Calculated properties

According to optB86b-vdW, rock-salt TaC (space group Fm-3m) has a bulk modulus B of 335 GPa. In the lab, it shows a bulk modulus of 283 GPa (rock salt, single crystal, from measured single-crystal elastic constants).

At the PBEsol level, C15 CaAl$_{2}$ shows a bulk modulus B of 59 GPa. In experiments on it, the bulk modulus is 47 GPa.

At the PET-OMAD-S (machine-learned potential) level, ordered Hg$_{0.25}$Zn$_{0.75}$Se (space group P3m1) shows a bulk modulus B of 57 GPa.

According to PBEsol, VTiCN (space group P4/mmm) has a bulk modulus B of 305 GPa.

According to PET-OMat-S (machine-learned potential), HfVO$_{4}$ (space group I4$_{1}$md) has a bulk modulus B of 210 GPa.

At the GFN1-xTB (tight binding) level, Nb$_{4}$Se$_{3}$ (space group R$\bar{3}$m) shows a bulk modulus B of 48 GPa.

According to PBE, ordered Ga$_{0.8}$Al$_{0.2}$As (space group I$\bar{4}$m2) has a bulk modulus B of 62 GPa.

At the SevenNet-0 (machine-learned potential) level, HgBa$_{2}$Ca$_{2}$Zn$_{3}$O$_{8}$ (space group P4/mmm) shows a bulk modulus B of 76 GPa.

At the EAM (force field) level, Ni$_{2}$AuAg (space group Pmm2) shows a bulk modulus B of 138 GPa.

At the GFN1-xTB (tight binding) level, AgCuHgI4 (space group P222) shows a bulk modulus B of 17 GPa.

According to SevenNet-l3i5 (machine-learned potential), Sr$_{4}$SbNbO$_{8}$ (space group C2/m) has a bulk modulus B of 81 GPa.

At the PET-OMat-S (machine-learned potential) level, PdNi$_{5}$Sn$_{2}$ (space group Pmm2) shows a bulk modulus B of 160 GPa.